Calculated properties

orthorhombic lanthanum indate (space group Pnma, No. 62) (under biaxial strain of +2.4% in the (001) plane, other dimensions fixed) was studied in r2SCAN, where its mean NN distance equals 2.238 Å, its shortest La–neighbor distance in the first coordination shell equals 2.396 Å and its largest La–ligand distance in the first coordination shell equals 3.046 Å. Within r2SCAN, Ag₂PbSiO₄ (space group I-4, No. 82) is found to have a heat of formation of -1.5 eV/atom. Within PET-OMAD-S (machine-learned potential), BaCd₂ (space group P6/mmm, No. 191) is found to have a heat of formation of -0.3 eV/atom. Within r2SCAN, Mn2FeCoNi2 (space group P3m1) (+1.5% shear strain between [11-20] and [1-100]) is found to have a mean NN distance of 2.444 Å, a shortest Co–neighbor distance in the first coordination shell of 2.416 Å and a largest Co–ligand distance in the first coordination shell of 2.928 Å.